According to r2SCAN+U+rVV10, triclinic TiCrIn2F8 (P-1, triclinic) (300 K) has a cubic-to-harmonic force ratio in percent at classical thermal displacements of 21, a 4ph percentage of the scattering rate of heat-carrying modes of 22 and a wave-like tunneling share of κL in percent of 27.
According to r2SCAN meta-GGA, orthorhombic CdCu2GeSe2S2 (Fmm2, orthorhombic) (300 K) has a cubic-to-harmonic force ratio in percent at classical thermal displacements of 22, a 4ph percentage of the scattering rate of heat-carrying modes of 17 and a wave-like tunneling share of κL in percent of 3.
At the r2SCAN meta-GGA level, tetragonal GaInCu2Se4 (I-4, tetragonal) (300 K) shows a cubic-to-harmonic force ratio in percent at classical thermal displacements of 22, a 4ph percentage of the scattering rate of heat-carrying modes of 15 and a wave-like tunneling share of κL in percent of 2.
At the r2SCAN meta-GGA level, iron pyrite (FeS2) (600 K) shows a cubic-to-harmonic force ratio in percent at classical thermal displacements of 14, a 4ph percentage of the scattering rate of heat-carrying modes of 13 and a wave-like tunneling share of κL in percent of 2.